Simulation summary

When an O vacancy with added H near the interface of amorphous Al2O3 on amorphous InGaZnO4 (5.1 Å into the amorphous Al2O3 from interface 1) is calculated with HSE06 (remark: one site in one model; a nearby site is lower; a lower state of another sort isn't counted; a lower structure may be missing; the passivant doesn't stay bonded at the defect; binding against interstitial H probably comes from the glass's unlike sites, not an attraction; not checked against measurements), the E_bind (> 0 if bound) relative to interstitial H 5.2 Å into amorphous Al2O3, EF at mid-gap (a-InGaZnO4) is 0.58 eV.

When the gas-phase reaction Hf(NH2)2(NMe2)2 → Hf(NH2)(NMe2)2 + NH2 is calculated with ωB97M-V//PBE0-D3(BJ) (remark: not checked against measurements), the bond dissociation energy at 298 K (as an enthalpy) is 446.5 kJ mol⁻¹, the ΔGr at 298 K and 1 bar is 400 kJ mol⁻¹, the ΔGr at 500 K and 1 bar is 369 kJ mol⁻¹ and the ΔGr at 700 K and 1 bar is 339 kJ mol⁻¹.

When the reaction O-H* + O-AlMe(OiPr)* → (O)2Al(OiPr)* + CH4 (later ligand exchange; following O-H* + AlMe2(OiPr) → O-AlMe(OiPr)* + CH4; the grafted Al is bonded to two O of the surface) on amorphous InGaZnO4 with 6.9 OH/nm² (in-plane supercell area 1.16 nm²) is calculated with transition-state theory on HSE06-D3(BJ)//r2SCAN+rVV10 (remark: r2SCAN+rVV10 missed its lab check on barriers; one patch of a glass that a learned potential made), the log10 of the rate coefficient for crossing the barrier, in s⁻¹, at 100 °C is -14.8, the log10 of the rate coefficient for crossing the barrier, in s⁻¹, at 200 °C is -9.0, the log10 of the rate coefficient for crossing the barrier, in s⁻¹, at 300 °C is -5.3 and the log10 of the rate coefficient for crossing the barrier, in s⁻¹, at 400 °C is -2.6.

When the (010) 180° domain wall in orthorhombic Pca21 HfO2 (with the tetragonal pattern reversed and the polar layers in register, which is locally Pbca, strained across the polar axis by 0% along a and +3% along b) is calculated with r2SCAN (remark: not checked against measurements), the wall energy is 0.0 mJ/m², the barrier per unit wall area for the whole wall to advance one step, oxygen through the cation plane is 269.5 mJ/m² and the polarization difference across the wall, with oxygen crossing the cation plane is 140.1 μC cm⁻².

When BaHg (Pm-3m) (r²SCAN geometry) is calculated with LAK + Boltzmann transport with a constant mean free path (remark: not checked against measurements), the transverse orbital magnetoresistance Δρ/ρ at Bλ = 100 T nm (averaged over three axes) is 0.36 %, the transverse orbital magnetoresistance Δρ/ρ at Bλ = 1000 T nm (averaged over three axes) is 23 %, the longitudinal orbital magnetoresistance Δρ/ρ at Bℓ = 100 T nm, averaged over three axes is 0.055 % and the longitudinal orbital magnetoresistance Δρ/ρ at Bℓ = 1000 T nm, averaged over three axes is 2.0 %.

We ran transition-state theory on PBE0-D3(BJ) on the gas-phase reaction SbH2(NEtMe) → SbH2(NHMe) + C2H4 (remark: not checked against measurements) and found that its lg(k∞/s⁻¹) at T = 200 °C is -14.7, its lg(k∞/s⁻¹) at T = 300 °C is -9.8 and its lg(k∞/s⁻¹) at T = 400 °C is -6.4.

We ran optB88-vdW//r2SCAN+rVV10 on the reaction O-H* + HfCp2Me2 → O-Hf(C5H5)2Me* + CH4 (HfCp2Me2 = bis(cyclopentadienyl)dimethylhafnium) at a full inhibitor layer of butylphosphonic acid (bound by BuPO3H2 + OH* → PC4H10O3* + H2O; 3.4 per nm²) on amorphous SiO2 with 4.1 OH/nm² (in-plane cell area 1.45 nm²) (remark: not checked against measurements; from a constrained structure, not a true saddle; one patch of a glass that a learned potential made; the slab has a lower form) and found that its ETS − E(separated reactants) is 2.36 eV, its ΔE‡ (from the adsorbed state) is 3.46 eV and its shift of the transition-state energy by the inhibitor, inhibited less uninhibited surface, each at its best site is 3.42 eV.

When In(OH)2(H2O)-OSi(OH)3 in water (pre-attack state, target bond denoted by the dash) is calculated with ωB97M-V/SMD//B3LYP-D4, the In–O(leaving group) Wiberg bond index is 0.50, the q_IAO(central In) is 1.67 e, the intrinsic atomic orbital (IAO) charge of the departing oxygen is -1.08 e, the HOMO eigenvalue is -10.800 eV and the LUMO energy level (E_LUMO, potentially a diffuse state) is 0.051 eV.